Computed values

According to DFT-r2SCAN, the (110) surface of WSnTe4 (space group Imma) (11.1 Å film) (remark: doubtful: the cells may differ in a second way, such as a distortion that only some of them made, so their differences needn't come from the stated change) has an E_vac − E_F of 4.7 eV.

At the revPBE level, O8 Ti3 W1 (space group C222, no. 21) shows a net spin moment of 0.1 μB per atom.

According to DFT-PBEsol, the O_N defect (next to 3 Al and 1 Ga) in Al1 Ga5 N3 P3 (space group P3m1, no. 156) (1-in-9 replacement) has a theoretical energy of the lowest unoccupied state relative to the highest occupied state of 0.000 eV.

According to DFT-PBEsol, Ge1 N4 Si2 (0 1 0) (space group P21/m, no. 11) (4.4 Å thick layer) has a conduction band minimum below the vacuum level of 5.2 eV.

At the DFT-r2SCAN level, zircon-type YAsO4 (1 1 0) (space group I41/amd, no. 141) (10.0 Å thick layer) shows a mean nearest-neighbour distance of 1.794 angstrom, a vertical distance between the film's topmost and bottommost nuclei of 9.437 angstrom and a minimum atomic pair distance r_min of 1.690 angstrom.

According to DFT-PBEsol, ordered Ge0.5Si0.5O2 (1 0 0) (space group Pmn21, no. 31) (7.0 Å thick layer) has an ionisation energy of 6.9 eV.

According to DFT-PBEsol, the B_C defect in C1 N1 Nb1 Ta1 (space group P3m1, no. 156) (1-in-9 replacement) has a substitution energy of 0.6 eV.

At the DFT-PBE level, Al2GaB3P6 (space group Cm) shows a hole effective mass (harmonic mean over directions) of 0.321 m_0, a Voigt–Reuss–Hill shear modulus of 73.34 GPa, a Young's modulus (Voigt–Reuss–Hill average) of 177.6 GPa, a max. Γ phonon freq. (computed cell) of 701.7 cm⁻¹, an enthalpy of mixing ΔH_mix from the R3m end members GaBP2 and AlBP2 of 0.376 meV/atom and a Poisson's ratio (Hill) of 0.211.

At the AM05 level, Ni1 Sb3 (space group Im-3, no. 204) shows a density of states within about 0.4 eV of the Fermi energy of 0.523 states/eV per atom.

At the DFT-r2SCAN level, Fe1 Pd5 (space group Cm, no. 8) shows a density of states within about 0.4 eV of the Fermi energy of 0.805 states/eV per atom, an electron spin polarization in an energy window around E_F of -44.07 % and a largest on-site spin moment of 3.445 μ_B.

At the PET-OMat-S (machine-learned potential) level, ordered Zr0.5Ti0.5Br (space group P3m1, no. 156) (remark: doubtful: it includes the strain energy of another functional's geometry) shows a formation energy of -0.9 eV/atom.

According to DFT-PBEsol, rocksalt CdS (0 0 1) (13.6 Å thick layer) has a surface energy σ of 0.4 J/m^2.

At the DFT-PBE level, Ga substituting for Si (site 1 of 3) in HfZrCu2Si4 (space group P4mm) (1 in 16) shows a substitution energy of 0.6 eV.

At the DFT (LDA) level, Ga1 Pb2 Sn2 (1 0 0) (space group P2/c, no. 13) (6.1 Å thick layer) (remark: doubtful) shows a density of states within about 0.2 eV of the Fermi energy of 0.305 states/eV per atom.

At the DFT-PBEsol level, A15 Nb3Ga (space group Pm-3n, no. 223) shows a lattice parameter along the a axis of 5.119 angstrom. When it is measured, a = 5.171 Å (Cr3Si type, annealed).

According to PET-OMat-S (machine-learned potential), C1 Ge3 (11-20) (space group P-6m2, no. 187) (5.4 Å thick layer) has a surface energy σ of 0.2 J/m^2.

At the DFT (LDA) level, alpha-cristobalite SiO2 (0 0 1) (15.5 Å thick layer) shows a conduction band minimum below the vacuum level of 4.4 eV. In the lab, SiO2 (amorphous) shows an electron affinity of 0.9 eV (298 K).

According to LAK, ordered AlAs0.5P0.5 (11-20) (space group P3m1, no. 156) (5.9 Å thick layer) has a conduction band minimum below the vacuum level of 4.3 eV.

According to optB88-vdW, a 2D sheet of S2 Se3 Sn3 Te1 (space group Cm, no. 8) (N = 2 layers) has a cleavage energy of 0.3 J/m^2.

At the PBE+D3 level, vacancy-ordered double perovskite Cs2SnBr6 (1 1 1) (6.2 Å thick layer) shows an ionisation energy of 6.2 eV.

At the PET-MAD-S 1.6 (machine-learned potential) level, Al1 Mo1 W2 (space group Imm2, no. 44) shows a formation energy of 0.0 eV/atom.

At the DFT (LDA) level, ordered CoGe0.5Si0.5 (space group P21, no. 4) shows a formation energy of -0.5 eV/atom.

According to DFT-PBEsol, Al1 O3 Sc1 (0 0 1) (space group C2/m, no. 12) (19.2 Å thick layer) (remark: doubtful: it includes the strain energy of another functional's geometry) has a surface energy σ of 1.0 J/m^2.

At the DFT-HSE06 level, Cd5 Hg1 S3 Se1 Te2 (space group Pm, no. 6) shows a theoretical electronic band gap of 0.9 eV.